Computed values

r²SCAN+rVV10 gives pentakis(dimethylamido)tantalum adsorbed on a full inhibitor layer of bis(dimethylamino)dimethylsilane (bound by SiMe2(NMe2)2 + H* → SiC4H12N* + C2H7N; 2.1 per nm²) on amorphous SiO2 with 4.1 OH per nm² (1.45 nm² cell) (remark: not checked against measurements; one patch of a glass that a learned potential made; the slab has a lower form) an adsorption energy of the intact molecule, negative when bound of -0.82 eV.